{"formula": "hexagonal Y3Ge5", "sg": "P-62c", "xc": "r²SCAN", "theoretical bandgap energy [eV]": 0.0}
{"formula": "Mg4ZnO5", "sg": "C2/m", "xc": "DD-RSH-CAM with spin-orbit coupling", "theoretical bandgap energy [eV]": 7.3}